Calculated properties

When YGe [Pnma] is calculated with r2SCAN+rVV10, the density of states within about 0.2 eV of the Fermi level is 0.420 states/eV per atom.

We ran r2SCAN+SOC on the In2CuAu3Sn3 (11-20) surface [P3m1] (slab thickness = 6.9 Å) and found that its density of states within about 0.2 eV of the Fermi level is 0.478 states/eV per atom.